Q: What does LDA + Kubo-Greenwood on PBEsol geometries give for randomly placed Cl atoms on Mo sites in Mo (space group Im-3m) (3.0 per 100 lattice sites, atoms at rest, averaged over directions)?
A: The residual electrical resistivity is 27.3 μΩ-cm and the specific residual resistivity of the defects ρ_0/c is 9.1 μΩ cm per % of sites.

Task: estimate the PBEsol + Kubo-Greenwood result for randomly placed Al vacancies in Ni3Al (space group Pm-3m, no. 221) (defect site fraction 5.8/100 overall, 23% on Al sites, FM initial guess, static ions, mean over x, y and z, σ = σ_↑ + σ_↓) (remark: spin mixing could raise it; spin-orbit coupling, which is left out, would probably raise it; any ferromagnetism of this host is weak, and may not be real).
Answer: residual electrical resistivity 29.3 μΩ-cm and specific residual resistivity of the defects ρ_0/c 5.1 μΩ cm per % of sites

Task: estimate the LDA + Kubo-Greenwood on PBEsol geometries result for amorphous Mo48N12O40 (a-Mo48N12O40) (melt-quenched, static structure) (remark: the same calculation in r2SCAN missed its lab check on glasses; the true value may be far higher, owing to localization; a learned potential made the glass).
Answer: residual electrical resistivity 340 μΩ-cm

Task: estimate the LDA + Kubo-Greenwood on PBEsol geometries result for randomly placed V atoms on Ti sites in TiSi2 (space group Fddd, no. 70) (11.9 defects per 100 lattice sites, i.e. 36% of the Ti sublattice, static lattice, directionally averaged) (remark: the extrapolation to zero broadening is over 20% unsure).
Answer: residual electrical resistivity 38.5 μΩ-cm and specific residual resistivity of the defects ρ_0/c 3.2 μΩ cm per % of sites

Q: What does PBEsol + Kubo-Greenwood give for randomly placed Sb atoms on W sites in W (space group Im-3m, no. 229) (defect-to-lattice-site ratio 12.0:100, frozen ions, orientationally averaged) (remark: spin-orbit coupling, which is left out, would probably raise it)?
A: The residual electrical resistivity is 113 μΩ-cm and the specific residual resistivity of the defects ρ_0/c is 9.4 μΩ cm per % of sites.

Q: What does LDA + Kubo-Greenwood on PBEsol geometries give for amorphous Ir35Ti65 (a-Ir35Ti65) (melt-quenched, static structure) (remark: the same calculation in r2SCAN missed its lab check on glasses; a learned potential made the glass)?
A: The residual electrical resistivity is 156 μΩ-cm.

Q: What does PBEsol + Kubo-Greenwood give for randomly placed Al vacancies in YAl (space group Cmcm, no. 63) (6.2 defects per 100 lattice sites, i.e. 12% of the Al sublattice, static lattice, directionally averaged) (remark: even the perfect host changes shape in PBEsol, so it may not keep this structure; many defects may have changed form on relaxing; a cell changed shape, which a film might not allow; not fully relaxed)?
A: The residual electrical resistivity is 129 μΩ-cm and the specific residual resistivity of the defects ρ_0/c is 21 μΩ cm per % of sites.

Q: What does PBEsol + Kubo-Greenwood give for randomly placed Cl atoms on Si sites in NiSi2 (space group Fm-3m) (5.8 per 100 lattice sites, or 9% of the Si sites, atoms at rest, averaged over directions) (remark: many defects may have changed form on relaxing)?
A: The residual electrical resistivity is 119 μΩ-cm and the specific residual resistivity of the defects ρ_0/c is 21 μΩ cm per % of sites.

Task: estimate the LDA + Kubo-Greenwood on PBEsol geometries result for amorphous Ta72C18N10 (a-Ta72C18N10) (melt-quenched, static structure) (remark: the same calculation in r2SCAN missed its lab check on glasses; a learned potential made the glass).
Answer: residual electrical resistivity 177 μΩ-cm

Task: estimate the r²SCAN + Kubo-Greenwood on PBEsol geometries result for randomly placed F atoms on Rh sites in Rh (space group Fm-3m) (12.0 per 100 lattice sites, atoms at rest, averaged over directions) (remark: the lattice partly rebuilt itself on relaxing).
Answer: residual electrical resistivity 43.8 μΩ-cm and specific residual resistivity of the defects ρ_0/c 3.6 μΩ cm per % of sites

Task: estimate the LDA + Kubo-Greenwood on PBEsol geometries result for amorphous Ta60Al15C25 (a-Ta60Al15C25) (melt-quenched, static structure) (remark: the same calculation in r2SCAN missed its lab check on glasses; a learned potential made the glass).
Answer: residual electrical resistivity 184 μΩ-cm

Q: What does r²SCAN + Kubo-Greenwood on PBEsol geometries give for randomly placed Br atoms on Ir sites in Ir (space group Fm-3m) (5.8 per 100 lattice sites, atoms at rest, averaged over directions)?
A: The residual electrical resistivity is 28.4 μΩ-cm and the specific residual resistivity of the defects ρ_0/c is 4.9 μΩ cm per % of sites.